Simulation summary

[HSE06 + spin-orbit coupling] ScIr3B4 (P63/m, No. 176), conduction-band electrons: highest power factor over relaxation time (300 K) = 3.2 ×10¹⁰ W/(m K² s), highest power factor over relaxation time (600 K) = 3.9 ×10¹⁰ W/(m K² s), highest power factor over relaxation time (900 K) = 2.2 ×10¹⁰ W/(m K² s)